compound  functional  interface energy [J/m²]
Ru₂Si/BeTe(110) Schottky junction  r²SCAN  0.881
Ag on BP(001)  r²SCAN  1.20
TiN on BeTe(110)  r²SCAN  1.51
Bi/Si(110) Schottky junction  r²SCAN  0.643
Ni₂Si/ZnS(110) Schottky junction  r²SCAN  1.26
WSi₂/CdSe(0001̄) Schottky junction  r²SCAN  1.88
Tl/BeTe(001) Schottky junction  r²SCAN  0.172
HfC/ZnS(110) Schottky junction  r²SCAN  0.417
Sb/Ge(110) Schottky junction  r²SCAN  0.443
Y5Ge3 on Si(001)  r²SCAN  0.328
V₃Si/In₂AsP(110) Schottky junction  r²SCAN  0.749
NbSi₂/CdSe(0001) Schottky junction  r²SCAN  1.53
Sr/Si(110) Schottky junction  r²SCAN  -0.309
Al on BP(001)  r²SCAN  1.32
W/ZnTe(110) Schottky junction  r²SCAN  2.29
Er/ZnSe(001) Schottky junction  r²SCAN  -2.96
GdSi/Si(110) Schottky junction  r²SCAN  0.934
TaB2 on CdSe(000-1)  r²SCAN  1.03
Sc on AlP(001)  r²SCAN  -1.68
Ta on Ga2AsP(110)  r²SCAN  -0.140
TiSi₂/ZnS(001) Schottky junction  r²SCAN  0.864
Sn on InAs(110)  r²SCAN  0.374
W/GaP(110) Schottky junction  r²SCAN  1.73
IrGe/Si(111) Schottky junction  r²SCAN  -0.135